DFT results

amorphous InGaZnO4 cooled from the melt at 270 K/ps, H atom (of a hydroxyl; nearest O at 0.990 and 1.85 Å; its O has Zn at 1.96 Å (which has 4 O), Zn at 1.99 Å (4 O), Zn at 2.16 Å (5 O)) at an O vacancy holding two H (charge +2; as one H on metal and a hydroxyl; the missing O was bonded to 2 Ga and 1 Zn; nearest metals Ga at 1.8 Å, Zn at 1.9 Å, Ga at 2.4 Å, In at 2.8 Å and Zn at 3.6 Å)
functional: HSE06 on r2SCAN geometries
remark: such values missed their lab check, which had only other elements; a learned potential made the glass; includes a lasting rearrangement of the glass
²H quadrupolar coupling constant (C_Q): 0.221 MHz
asymmetry parameter of the nuclear quadrupole interaction: 0.02

α-cristobalite SiO2(101) slab with single (Q3) silanols at a coverage of 4.9 nm⁻², O atom (in Cl2HOSi; bonded to H and Si; accepting an H bond from O, donating an H bond to O) of the adsorbed product of the step O-SiCl3* + H2O → O-SiCl2(OH)* + HCl (earlier: SiCl4 binds at O-H and loses Cl as HCl), coverage 0.61 per nm²
functional: r2SCAN ΔSCF on r2SCAN+rVV10 geometries
remark: not checked against measurements; the product may have lower forms
shift in O 1s core ionisation energy relative to oxygen attached to 2 H in H2O gas: -1.37 eV
initial-state contribution to the O 1s core-level shift relative to O bonded to 2 H in gas-phase H2O: 0.80 eV
screening contribution to the O 1s binding energy shift with respect to O bound to 2 H atoms in gaseous H2O: -2.17 eV

gaseous Ni(CNMe), name: (methyl isocyanide)nickel
functional: ωB97M-V//ωB97X-D3(BJ)
ΔE_relax (cation, neutral geometry → cation geometry): -0.28 eV

otherwise H-passivated Si(001)-(2×1) surface, band of the umbrella of SiH3 bonded to Ge (mixed with the umbrella of SiH3 bonded to Si; one mode per cell) at the reacting site after the step Si2H6(g) → SiH3* + SiH3* (at the two atoms of one dimer (bare Si and bare Ge)), 2.4 nm² cell
functional: DFT-PBEsol
remark: not checked against measurements; the product may have lower forms
absolute IR intensity A per cell (E-field perpendicular to the surface): 17 km/mol

adsorbate reaction HI* + O* ⟶ OH* + I* on the (0001) surface of ruthenium
functional: RPBE//rev-vdW-DF2
activation barrier from reactants adsorbed at infinite separation: 0.07 eV

interstitial C at a Σ17 61.9° (1 -5 5)/(-7 -1 1) asymmetric GB in bcc Mo, site ranked 27 of 64 from the most stable by a learned potential, 0.71 solute atoms per nm²
functional: LAK + Landauer transport
remark: the same calculation in r2SCAN missed its lab check on pure metals' clean boundaries
solute-induced increase in specific grain boundary resistance: -0.023 fΩ m²
specific resistance: 1.00 fΩ m²
⟨R⟩ for electrons impinging from the (1 -5 5) grain: 52.5 %
⟨R⟩ for electrons impinging from the (-7 -1 1) grain: 55.2 %
area-normalised Landauer conductance, G/A: 0.5373 ×10¹⁵ S/m²